{"formula": "amorphous InGaZnO4 with 6.9 OH per nm²", "case": "surface Ga atom (bonded to 4 O; 2.1 Å below the adsorbate-free surface's top heavy atom) beside reacted GaMe3 (split into C2H6Ga (on O) and CH3 (on Ga)), coverage 0.86 per nm²", "xc": "r2SCAN ΔSCF on r2SCAN+rVV10 geometries", "remark": "its lab check passed, but had no case like this; one small patch, and a learned potential made the glass; the surface is metastable, as it has a lower form; its calibration, in a metal, may not carry over; other products may be lower", "Ga 2p3/2 core-electron binding energy (CEBE) from the adsorbate-free substrate's vacuum level on a scale anchored to one measured line [eV]": 1122.35}